DFT results

crystal & case & method & remark & net s spin on the atom (in its PAW sphere) [electrons] & net p spin on the atom (in its PAW sphere) [electrons] & net d spin on the atom (in its PAW sphere) [electrons] \\
\hline
amorphous InGaZnO4 & In atom (neighbours O at 2.01, 2.07, 2.12, 2.18 and 2.44 Å; nearest metal Zn at 3.00 Å; 4.78 Å from the defect) at an O vacancy (charge +1; the missing O was bonded to 2 In and 1 Zn; nearest metals In at 1.9 Å, In at 2.2 Å, Zn at 2.5 Å, Ga at 3.4 Å and Ga at 3.6 Å) & r²SCAN & a learned potential made the glass; this form is never the stable one in HSE06 & 0.001 & 0.000 & 0.000 \\